Computed values

crystal & case & method & remark & electromechanical coupling factor kt² [%] \\
\hline
wurtzite Al0.75Sc0.25N with Ga on 16.7% of the cation sites & (0001) film at -2% biaxial strain, one quasi-random Al28Sc12Ga8N48 cell & r2SCAN & the same calculation in r2SCAN+rVV10 missed its lab check & 6.0 \\
wurtzite AlN with Si on 6.25% of the cation sites and compensating vacancies on 2.08% of the cation sites & (0001) film at +1% biaxial strain, one quasi-random Al44Si3N48 cell & PBEsol & the same calculation in r2SCAN+rVV10 missed its lab check & 10.2 \\
wurtzite AlN with Sc on 41.7% of the cation sites, with the dopants filling whole columns along c & stress-free, Al28Sc20N48 cell & r2SCAN & the same calculation in r2SCAN+rVV10 missed its lab check & 25.3 \\
wurtzite GaN with 16.7% Ca and 16.7% Hf on the cation sublattice & (0001) epitaxial film, 0% biaxial strain, alloy modeled by one Ga$_{32}$Ca$_8$Hf$_8$N$_{48}$ SQS & PBEsol & not checked against measurements & 6.8 \\
wurtzite BeO with 33.3% Zn on the cation sublattice & cell and ions relaxed to zero stress, single Be$_{32}$Zn$_{16}$O$_{48}$ SQS cell & r²SCAN+rVV10 & not checked against measurements & 1.6 \\
wurtzite Al$_{0.67}$Sc$_{0.33}$N with 8.33% Gd on the cation sublattice & cell and ions relaxed to zero stress, single Al$_{28}$Sc$_{16}$Gd$_4$N$_{48}$ SQS cell & r²SCAN+rVV10 & this method missed its lab check & 20.1 \\
wurtzite AlN with 4.17% La on the cation sublattice & cell and ions relaxed to zero stress, single Al$_{46}$La$_2$N$_{48}$ SQS cell & PBEsol & the same calculation in r2SCAN+rVV10 missed its lab check & 7.7 \\
w-Al$_{0.75}$Sc$_{0.25}$N with 6.25% O on the anion sublattice and 2.08% compensating vacancies on the cation sublattice & (0001) epitaxial film, -3% biaxial strain, alloy modeled by one Al$_{35}$Sc$_{12}$N$_{45}$O$_3$ SQS & r2SCAN & the same calculation in r2SCAN+rVV10 missed its lab check & 5.1 \\
wurtzite Al$_{0.75}$Sc$_{0.25}$N with 8.33% Mg and 8.33% Si on the cation sublattice & cell and ions relaxed to zero stress, single Al$_{28}$Sc$_{12}$Si$_4$Mg$_4$N$_{48}$ SQS cell & HSE06 & the same calculation in r2SCAN+rVV10 missed its lab check & 16.4 \\
wurtzite AlN with 8.33% Y on the cation sublattice & cell and ions relaxed to zero stress, single Al$_{44}$Y$_4$N$_{48}$ SQS cell & HSE06 & the same calculation in r2SCAN+rVV10 missed its lab check & 9.3 \\
wurtzite Ga0.75Sc0.25N with B on 12.5% of the cation sites & stress-free, one quasi-random Ga30Sc12B6N48 cell & LDA & not checked against measurements & 13.1 \\
wurtzite GaN with 4.17% Ca and 4.17% Zr on the cation sublattice & cell and ions relaxed to zero stress, single Ga$_{44}$Ca$_2$Zr$_2$N$_{48}$ SQS cell & LDA & not checked against measurements & 3.1 \\
wurtzite AlN with 16.7% Zn and 16.7% Zr on the cation sublattice & cell and ions relaxed to zero stress, single Al$_{32}$Zn$_8$Zr$_8$N$_{48}$ SQS cell & LDA & the same calculation in r2SCAN+rVV10 missed its lab check & 14.2 \\
wurtzite GaN with 2.08% Li and 4.17% Si on the cation sublattice & cell and ions relaxed to zero stress, single Ga$_{45}$Si$_2$LiN$_{48}$ SQS cell & r²SCAN+rVV10 & not checked against measurements & 1.7 \\
wurtzite GaN with 16.7% Ca and 16.7% Zr on the cation sublattice & cell and ions relaxed to zero stress, single Ga$_{32}$Ca$_8$Zr$_8$N$_{48}$ SQS cell & r²SCAN+rVV10 & not checked against measurements & 7.6 \\
wurtzite AlN with Be on 16.7% of the cation sites and Ge on 16.7% of the cation sites & stress-free, one quasi-random Al32Be8Ge8N48 cell & LDA & the same calculation in r2SCAN+rVV10 missed its lab check & 4.9 \\